Simulation summary

## anti-CdCl2-type Y<sub>2</sub>C
r2SCAN results
largest atomic moment: 0.03 μB
magnetisation: 0.05 T
size of the spin polarisation at Fermi level: 5 %

## Ni<sub>3</sub>Si<sub>5</sub>P (space group P3m1, no. 156)
r2SCAN results
energy of formation: -0.28 eV/atom

## Tl<sub>2</sub>AgCuS<sub>2</sub> (space group P2<sub>1</sub>/m, no. 11)
r2SCAN results
density: 7.51 g/cm³
energy above competing phases: 59 meV/atom
cohesive energy: 3.08 eV/atom

## Lu<sub>2</sub>Cr<sub>4</sub>GaAl (space group R-3m, no. 166)
r2SCAN+rVV10 results
mean electron mass: 0.46 m_e

## LaSeBr (space group Pnma, no. 62), temperature: 300
PBEsol results
lattice thermal conductivity in its best direction at 300 K by the Boltzmann equation in PBEsol: 0.62 W/(m K)
lattice thermal conductivity in its worst direction at 300 K by the Boltzmann equation in PBEsol: 0.56 W/(m K)
ratio of the best direction's lattice thermal conductivity to the worst's at 300 K by the Boltzmann equation in PBEsol: 1.12
mean lattice thermal conductivity with one isotope of each element at 300 K by the Boltzmann equation in PBEsol: 0.58 W/(m K)
mean width of the phonons, as a share of their frequency, at 300 K by the Boltzmann equation in PBEsol: 7.9 %
share of the lattice thermal conductivity that is tunnelling between modes at 300 K by the Boltzmann equation in PBEsol: 35 %

## BaIr<sub>2</sub>Al<sub>9</sub> (space group P6/mmm, no. 191)
r2SCAN results
phonon-limited resistivity at 300 K along the best direction in r2SCAN: 13.93 μΩ cm
ratio of the highest to the lowest resistivity by direction in r2SCAN: 2.02
phonon-limited resistivity at 77 K by Ziman's formula in r2SCAN: 3.10 μΩ cm
rise of the phonon-limited resistivity with temperature at 300 K in r2SCAN: 0.37 % per K
Drude lifetime of the electrons at 300 K in r2SCAN: 22.0 fs
plasma energy in r2SCAN: 3.25 eV

## Ba<sub>5</sub>O<sub>4</sub>(O<sub>2</sub>) (space group I4mm, no. 107)
r2SCAN results
largest coupling of a longitudinal thickness vibration: 22.0 %
largest longitudinal piezoelectric strain coefficient: 36.8 pC/N
largest longitudinal piezoelectric stress coefficient: 1.84 C/m²
largest transverse coefficient e31,f of a clamped film: 1.30 C/m²
largest longitudinal piezoelectric voltage coefficient: 160.1 mV m/N
largest harvesting figure e31,f²/ε: 8.3 GPa

## Sr<sub>2</sub>Sb<sub>2</sub>O<sub>2</sub>Se<sub>3</sub> (space group C2/c, no. 15), gap: HSE06, wavelength: 589, thickness: 500
r2SCAN with spin-orbit coupling, by independent particles and with the shift to HSE06's gap, at long wavelengths results
long-wave refractive index by independent particles with spin-orbit coupling: 3.04
long-wave birefringence by independent particles with spin-orbit coupling: 1.168

## AcPd<sub>2</sub>Cd<sub>2</sub> (space group I4/mmm, no. 139)
r2SCAN results
volume: 22.9 Å³/atom

## YTeSe (space group P4/nmm, no. 129)
optB86b-vdW results
energy of formation: -1.41 eV/atom

## ZnBe<sub>2</sub>N<sub>2</sub> (space group R-3m, no. 166)
r2SCAN results
mean energy of the longitudinal polar phonons: 75 meV
electronic permittivity behind the polarons: 6.36
static permittivity behind the polarons: 11.5

## ordered Sc<sub>0.5</sub>Al<sub>0.5</sub>N (space group P3m1, no. 156)
r2SCAN results
volume: 11.3 Å³/atom

## RbGeH<sub>3</sub> (space group R3m, no. 160)
r2SCAN results
volume: 21.0 Å³/atom

## Li2AuSn (space group F-43m)
PBEsol results
net moment: 0.00 μB/atom

## AgAsSe<sub>2</sub> (space group R-3m, no. 166)
HSE06 results
calculated least direct gap: 1.25 eV
lab value: AgAsSe2 (rocksalt (B1), Fm-3m): band gap = 0.9 eV

## YZnAsO (space group P4/nmm, no. 129)
r2SCAN+rVV10 results
static permittivity: 23.3

## La<sub>2</sub>Ru<sub>2</sub>I (space group P6<sub>3</sub>/mmc, no. 194)
PBEsol results
energy of formation: -0.55 eV/atom

## HfN (space group P6<sub>3</sub>/mmc, no. 194)
r2SCAN results
density: 13.26 g/cm³
cohesive energy: 7.10 eV/atom
states at Fermi level: 0.303 per eV per atom
lab value: HfN (Fm-3m): cohesive energy = 371 kcal/mol; HfN (cubic, Fm-3m): density = 13.8 g/cm³ (298 K)

## K<sub>2</sub>GeCl<sub>4</sub>F<sub>2</sub> (space group C2/m, no. 12)
DD-r2SCANH with spin-orbit coupling results
excess of the least direct gap over the band gap by DD-r2SCANH: 0.00 eV

## Rh<sub>2</sub>PdH<sub>2</sub> (space group I4/mmm, no. 139)
r2SCAN results
density: 10.94 g/cm³
energy above competing phases: 104 meV/atom
cohesive energy: 3.88 eV/atom
states at Fermi level: 0.73 per eV per atom

## SrRh<sub>2</sub>P<sub>2</sub> (space group I4/mmm, no. 139)
PBEsol results
resistivity at 300 K of a square wire 8 nm wide: 46.3 μΩ cm

## NaAuZn (space group Pnma, no. 62)
r2SCAN+rVV10, for the best-conducting or the mean polarisation results
energy of the lowest plasmon for the best-conducting or the mean polarisation: 8.75 eV

## Rb4AuCl3 (space group P4/mmm)
r2SCAN+rVV10 results
density: 4.41 g/cm³
energy above competing phases: 19 meV/atom
cohesive energy: 3.14 eV/atom

## ReNCl<sub>4</sub> (space group I4, no. 79)
rev-vdW-DF2 results
net moment: 0.00 μB/atom